Simulation summary

[DFT (LDA)] F2 H1 Na1 (space group Pnnm), (001) slab, 6.9 Å thick film (remark: doubtful: it includes the strain energy of another functional's geometry): specific surface energy = 0.53 J m-2
[optPBE-vdW] Ba1 Bi2 Zn2 (space group P-3m1), (10-11) slab, 10.8 Å thick film (remark: doubtful: it includes the strain energy of another functional's geometry): specific surface energy = 0.32 J m-2
[DFT (LDA)] wolframite-type NiMoO4, (001) slab, 9.7 Å thick film (remark: not the ground state; doubtful: it includes the strain energy of another functional's geometry): specific surface energy = 1.57 J m-2
[DFT (LDA)] Nb1 Si4 Ti1 (space group C2/m), (001) slab, 14.3 Å thick film (remark: doubtful: it includes the strain energy of another functional's geometry): specific surface energy = 1.91 J m-2
[DFT-PBEsol] B1 C1 Cu1 Y1 (space group P4/nmm), (100) slab, 5.3 Å thick film: specific surface energy = 2.17 J m-2
[hybrid DFT (HSE06)] Mo1 N1 Nb1 (space group P4/nmm), (101) slab, 11.4 Å thick film (remark: doubtful: it includes the strain energy of another functional's geometry): specific surface energy = 3.49 J m-2
[PET-OMat-S (machine-learned potential)] Ag4Al5 (space group I4/mmm), (100) surface, 17.1 Å film: specific surface energy = 0.77 J m-2
[SevenNet-l3i5 (machine-learned potential)] C3 Hf1 Ta1 V1 (space group I4mm), (110) slab, 4.4 Å thick film: specific surface energy = 1.64 J m-2
[rev-vdW-DF2] MoPt2 (space group Immm), (100) surface, 8.2 Å film (remark: doubtful: it includes the strain energy of another functional's geometry): specific surface energy = 2.75 J m-2
[HSE12] Ag9 Cu1 (space group P4/m), (101) slab, 13.5 Å thick film (remark: doubtful: it includes the strain energy of another functional's geometry): specific surface energy = 0.97 J m-2
[PET-MAD-S 1.6 (machine-learned potential)] Cu4As (space group I4/m), (110) surface, 4.1 Å film: specific surface energy = 1.64 J m-2
[DFT (r2SCAN)] CsCl-type ScAu, (110) slab, 4.7 Å thick film: specific surface energy = 1.23 J m-2
[SevenNet-0+D3(BJ) (machine-learned potential)] LiBa2AgP2 (space group P-6m2), (11-20) surface, 4.4 Å film: specific surface energy = 0.75 J m-2
[DFT-PBEsol] Al2 N1 P1 (space group Cm), (010) slab, 5.2 Å thick film: specific surface energy = 1.29 J m-2
[DFT (r2SCAN)] Al3 As2 Ga1 P2 (space group P3m1), (11-20) slab, 7.9 Å thick film: specific surface energy = 0.80 J m-2
[HSE12s] B1 Ga2 N3 (space group Imm2), (100) slab, 8.8 Å thick film (remark: doubtful: it includes the strain energy of another functional's geometry): specific surface energy = 1.49 J m-2
[DFT-PBEsol] Pt1 Ru1 (space group P4/mmm), (110) slab, 5.7 Å thick film: specific surface energy = 2.76 J m-2
[HISS] Ge4 Hf2 Ti3 (space group P21/c), (010) slab, 6.8 Å thick film (remark: doubtful: it includes the strain energy of another functional's geometry): specific surface energy = 2.30 J m-2
[PBEsol+D3(BJ)] Se (space group Cmcm), (100) slab, 12.4 Å thick film (remark: doubtful: it includes the strain energy of another functional's geometry): specific surface energy = 0.61 J m-2 [lab value: Se (P3121): mean surface energy 0.291 J/m² (sessile drop)]
[optB86b-vdW] Pb2CdSTe2 (space group P-3m1), (11-20) surface, 13.0 Å film (remark: doubtful: it includes the strain energy of another functional's geometry): specific surface energy = 0.49 J m-2
[hybrid DFT (HSE06)] ThSi2-type YSi2 (space group I41/amd), (110) slab, 13.8 Å thick film (remark: doubtful: it includes the strain energy of another functional's geometry): specific surface energy = 0.75 J m-2
[DFT (LDA)] Cu2 Sn1 Te3 (space group Imm2), (100) slab, 8.6 Å thick film (remark: doubtful: it includes the strain energy of another functional's geometry): specific surface energy = 0.47 J m-2
[PBEsol+SOC] FeCuO3 (space group R-3), (0001) surface, 4.5 Å film (remark: not the ground state; doubtful: it includes the strain energy of another functional's geometry): specific surface energy = 0.53 J m-2
[HISS] Ag1 Cu5 (space group P4/mmm), (110) slab, 5.6 Å thick film (remark: doubtful: it includes the strain energy of another functional's geometry): specific surface energy = 1.26 J m-2
[DFT-PBEsol] Au2 In6 Pd1 (space group Immm), (001) slab, 20.6 Å thick film: specific surface energy = 0.78 J m-2
[PET-OMat-S (machine-learned potential)] Ni5 Pt6 Si1 (space group Cmmm), (010) slab, 11.5 Å thick film: specific surface energy = 2.06 J m-2
[hybrid DFT (HSE06)] H1 O1 Se1 Y1 (space group P21/m), (010) slab, 11.8 Å thick film: specific surface energy = 0.63 J m-2
[DFT-PBEsol] alpha-GaBr2 (space group Pnna), (001) surface, 10.0 Å film: specific surface energy = 0.03 J m-2
[EAM (force field)] Co1 Ni2 Pd1 (space group P3m1), (11-20) slab, 6.4 Å thick film: specific surface energy = 1.85 J m-2
[hybrid DFT (HSE06)] Ce1 O4 Sr2 (space group Pbam), (010) slab, 15.4 Å thick film: specific surface energy = 0.87 J m-2
[HSEsol] O4 Ti1 V1 (space group C2221), (110) slab, 4.6 Å thick film (remark: doubtful: it includes the strain energy of another functional's geometry): specific surface energy = 0.65 J m-2
[hybrid DFT (HSE06)] Br5 Fr4 Rb1 (space group Immm), (100) slab, 5.1 Å thick film: specific surface energy = 0.14 J m-2